Calculated properties

PBEsol, harmonic gives zirconium mercury hydride (Zr3Hg2H5) (space group P4/nmm) a minimum PBEsol ω_opt at Γ (< 0 if imaginary) of 14 cm^-1, a highest Γ-point phonon frequency without LO-TO splitting (PBEsol) of 1260 cm^-1, a min ωph(q) over cell-doubling q (PBEsol, < 0 if imaginary) of -6 cm^-1 and a maximum phonon frequency (PBEsol) of 1302 cm^-1.
PBEsol, harmonic predicts that magnesium indium aluminum oxide (MgInAlO4) (space group C2/m) has a minimum PBEsol ω_opt at Γ (< 0 if imaginary) of 100 cm^-1, a highest Γ-point phonon frequency without LO-TO splitting (PBEsol) of 692 cm^-1, a min ωph(q) over cell-doubling q (PBEsol, < 0 if imaginary) of 65 cm^-1, a PBEsol frequency of the most unstable phonon mode (negative, or 0 if no mode is unstable) of 0 cm^-1, a maximum phonon frequency (PBEsol) of 791 cm^-1 and a mean vibrational frequency calculated with the PBEsol functional of 397 cm^-1.